DD-r2SCAN predicts that Te on O's site in α-Al2O3 in R-3c (net spin 1 μB at charge -1 and 0 μB at charge -2) (remark: one charge is never the lowest (negative U); such values missed their lab check) has a vertical optical transition energy for electron ionization at q = -2 of 3.10 eV and a vertical emission energy for radiative capture of a hole by the defect in charge state -2 of 7.05 eV.
DD-r2SCAN gives a pair made of C at a substitutional site and Cl at an interstitial site in diamond cubic Si (total magnetic moment 1 μB for q = 0 and 0 μB for q = -1, metastable configuration at q = -1) (remark: one charge would lose its carrier to a band; such values missed their lab check) a vertical optical transition energy for electron ionization at q = -1 of 0.09 eV and a vertical emission energy for radiative capture of a hole by the defect in charge state -1 of 1.06 eV.
HISS gives a pair made of a Mg substitutional on In and an In vacancy in c-In2O3 (6-fold O-coordinated In site (mean distance 2.18 Å) and 6-fold O-coordinated In site (mean distance 2.19 Å), total magnetic moment 2 μB for q = 0 and 1 μB for q = -1) (remark: such values missed their lab check) a vertical optical transition energy for electron ionization at q = -1 of 3.11 eV.
HISS predicts that Sr on Ga's site in β-Ga2O3 in C2/m (on the Ga site with 6 O neighbours at a mean 2.00 Å, net spin 2 μB at charge +1 and 1 μB at charge 0, in a metastable form at charge 0) (remark: the same atoms are lower as another defect; the host also self-traps holes; such values missed their lab check) has a vertical photoionization energy for hole emission from charge state +1 of 2.66 eV.
HSE06 predicts that a Cl substitutional on S in 2H-WS2 (total magnetic moment 0 μB for q = +1 and 1 μB for q = 0) (remark: such energies were too low in their lab check) has a vertical optical transition energy for electron ionization at q = 0 of 0.84 eV and a vertical emission energy for radiative capture of a hole by the defect in charge state 0 of 0.67 eV.
HSE06 gives a pair made of C at a substitutional site and C at a substitutional site in diamond-cubic Ge in Fd-3m (total magnetic moment 0 μB for q = -2 and 1 μB for q = -3, metastable configuration at q = -2) (remark: the pair isn't bound at some charges; such energies were too low in their lab check) a vertical optical transition energy for electron ionization at q = -3 of 0.26 eV and a vertical emission energy for radiative capture of a hole by the defect in charge state -3 of 0.53 eV.
HISS gives a Ta substitutional on Ge in rutile GeO2 in P4_2/mnm (total magnetic moment 0 μB for q = +1 and 1 μB for q = 0) (remark: such values missed their lab check) a vertical optical transition energy for electron ionization at q = 0 of 1.69 eV and a vertical emission energy for radiative capture of a hole by the defect in charge state 0 of 3.35 eV.
HISS gives a Zn substitutional on Y in cubic Y2O3 in Ia-3 (on Y bonded to 6 O at 2.28 Å on average, magnetization 1 μB per cell at charge -2 and 0 μB per cell at charge -3) (remark: it has rearranged away from the named sites; one charge is never the lowest (negative U); such values missed their lab check) a vertical optical transition energy for electron ionization at q = -3 of 2.08 eV.
r2SCAN predicts that Mg on Ti's site in anatase TiO2 in I41/amd (net spin 1 μB at charge +1 and 0 μB at charge 0) (remark: the same atoms are lower as another defect; the host also self-traps holes; such energies were too low in their lab check) has a vertical photoionization energy for hole emission from charge state +1 of 1.35 eV.
HSE06 predicts that a pair made of a Ge substitutional on Si and H at an interstitial site in β-Si3N4 (total magnetic moment 0 μB for q = +1 and 1 μB for q = 0) (remark: it has rearranged away from the named sites; one charge is never the lowest (negative U); such energies were too low in their lab check) has a vertical optical transition energy for electron ionization at q = 0 of 5.29 eV and a vertical emission energy for radiative capture of a hole by the defect in charge state 0 of 0.48 eV.
r2SCAN predicts that a pair made of a Mn substitutional on Ga and a N vacancy in wurtzite GaN (total magnetic moment 5 μB for q = 0 and 4 μB for q = -1) (remark: such energies were too low in their lab check) has a vertical optical transition energy for electron ionization at q = -1 of 0.73 eV and a vertical emission energy for radiative capture of a hole by the defect in charge state -1 of 1.63 eV.